DFT (r2SCAN) gives ZrNbSi (No. 62) a phonon-limited resistivity at 300 K along the best direction in r2SCAN, with any correction for spin-orbit coupling of 24.55 μΩ cm.
DFT (r2SCAN) gives Ti₃N₂ (No. 167) a phonon-limited resistivity at 300 K along the best direction in r2SCAN, with any correction for spin-orbit coupling of 35.16 μΩ cm.
DFT (r2SCAN) gives Sr3Cu2Si3 (Cmcm) a phonon-limited resistivity at 300 K along the best direction in r2SCAN, with any correction for spin-orbit coupling of 35.43 μΩ cm and a product of density and phonon-limited resistivity at 300 K of 321.2 μΩ cm g/cm³.
DFT (r2SCAN) predicts that Ti₁₀Ga₃As₃ (No. 189) has a phonon-limited resistivity at 300 K along the best direction in r2SCAN, with any correction for spin-orbit coupling of 44.23 μΩ cm.
DFT (r2SCAN) gives Ag₆Zn₇ (No. 166) a phonon-limited resistivity at 300 K along the best direction in r2SCAN, with any correction for spin-orbit coupling of 12.30 μΩ cm.
DFT (r2SCAN) predicts that PdBr (No. 166) has a phonon-limited resistivity at 300 K along the best direction in r2SCAN, with any correction for spin-orbit coupling of 98.64 μΩ cm.
DFT (r2SCAN) gives Y₈Ge₅As (No. 82) a phonon-limited resistivity at 300 K along the best direction in r2SCAN, with any correction for spin-orbit coupling of 218.76 μΩ cm.
DFT (r2SCAN) gives CaY₂Pd₃Al₃ (No. 38) a phonon-limited resistivity at 300 K along the best direction in r2SCAN, with any correction for spin-orbit coupling of 22.31 μΩ cm.
DFT (r2SCAN) gives Y4AsS3 (I4/mmm) a phonon-limited resistivity at 300 K along the best direction in r2SCAN, with any correction for spin-orbit coupling of 21.02 μΩ cm.
DFT (r2SCAN) gives In₂AsSe (No. 123) a phonon-limited resistivity at 300 K along the best direction in r2SCAN, with any correction for spin-orbit coupling of 13.27 μΩ cm.
DFT (r2SCAN) predicts that YRh₃P (No. 107) has a phonon-limited resistivity at 300 K along the best direction in r2SCAN, with any correction for spin-orbit coupling of 26.20 μΩ cm.
DFT (r2SCAN) gives Ti₃NbC (No. 12) a phonon-limited resistivity at 300 K along the best direction in r2SCAN, with any correction for spin-orbit coupling of 102.33 μΩ cm.